Simulation summary

| formula | symmetry | theory | result |
|---|---|---|---|
| Na2Sr2Hg | P4/mmm | r2SCAN meta-GGA | ρ<sub>calc</sub> 3.66 g/cc; decomposition energy ΔE<sub>d</sub> (compound minus competing phases) 17 meV per atom; cohesive energy 1.47 eV atom⁻¹; density of states at the Fermi level 0.45 per eV per atom |
| K2MgCl4 | I4/mmm | r2SCAN meta-GGA | ρ<sub>calc</sub> 2.13 g/cc; decomposition energy ΔE<sub>d</sub> (compound minus competing phases) 9 meV per atom |